DD-r²SCANH gives C$_{14}$H$_{14}$Cl$_{2}$N$_{2}$O$_{4}$Pt (C2/c, monoclinic) (4.5 GPa) a calculated E$_{gap}$ of 4.54 eV. HLE17 predicts that C6H8As2 (P21/c) (at 2 GPa) has an electron effective mass m* of 0.45 m0.